First-principles data

[r²SCAN+rVV10//rev-vdW-DF2] the reaction H2* + Br* → HBr* + H* on Si-terminated C54-TiSi2(111) (remark: the same calculation in rev-vdW-DF2 missed its lab check; DFT didn't follow the whole path): activation barrier with respect to the separately adsorbed reactants = 0.96 eV
[optB88-vdW//rev-vdW-DF2] *MoO2(CH3)Br + *H → *MoO2Br + *CH4 on Mo(111) (remark: the same calculation in rev-vdW-DF2 missed its lab check): activation barrier with respect to the separately adsorbed reactants = 0.87 eV
[rev-vdW-DF2] reaction Ru(dmpd)2* + H* → Ru(dmpd)* + Hdmpd* on Ru(10-11), Hdmpd: 2,4-dimethyl-1,3-pentadiene, dmpd: 2,4-dimethylpentadienyl (remark: this method missed its lab check; the path may rise further; only an estimate, as no saddle converged): activation barrier with respect to the separately adsorbed reactants = 1.37 eV
[optB88-vdW//rev-vdW-DF2] the reaction CCHCHCHCO* + O* → CCHCCHCO* + OH* on Co(0001) (remark: the same calculation in rev-vdW-DF2 missed its lab check): activation barrier with respect to the separately adsorbed reactants = 1.48 eV